Calculated properties

Task: estimate the r2SCAN+rVV10 result for Ba7InSb2O2 (I4/mmm).
Answer: bulk modulus B0 38 GPa

Q: What does r2SCAN give for Be₂RbP₃O₁₀ (C2/c)?
A: The bulk modulus B0 is 44 GPa.

Q: What does r2SCAN give for CuGdOSe (P4/nmm)?
A: The bulk modulus B0 is 89 GPa.

Task: estimate the r2SCAN result for V2Pt9Al (P4/mmm).
Answer: bulk modulus B0 253 GPa

Task: estimate the r2SCAN result for Pt₃Pd₃Sc₂ (Pmmm).
Answer: bulk modulus B0 187 GPa

Q: What does r2SCAN give for SnPd₂Si (P2₁/m)?
A: The bulk modulus B0 is 121 GPa.

Q: What does r2SCAN give for Ga₃PtNi₁₂ (P4/mmm)?
A: The bulk modulus B0 is 206 GPa.

Q: What does r2SCAN+rVV10 give for molybdenyl nitrate (P2₁/c)?
A: The bulk modulus B0 is 11 GPa.

Q: What does r2SCAN give for Zn₃Sr₂O₅ (Immm)?
A: The bulk modulus B0 is 124 GPa.

Q: What does r2SCAN give for Zr₂Hf₃CaN₆ (C2/m)?
A: The bulk modulus B0 is 234 GPa.

Task: estimate the r2SCAN result for NaScS₂O₈ (C2/m).
Answer: bulk modulus B0 36 GPa

Q: What does r2SCAN give for BaNiSi2 (Pmmn)?
A: The bulk modulus B0 is 71 GPa.

Task: estimate the r2SCAN result for V3WMn4 (Pmmm).
Answer: bulk modulus B0 104 GPa

Task: estimate the r2SCAN result for SnGa₆Ag (P1̄).
Answer: bulk modulus B0 60 GPa

Task: estimate the r2SCAN+U+rVV10 result for FeKH₄P₄O₁₄ (P1̄).
Answer: bulk modulus B0 41 GPa

Q: What does r2SCAN give for InRh₂Ca₂ (C2/c)?
A: The bulk modulus B0 is 71 GPa.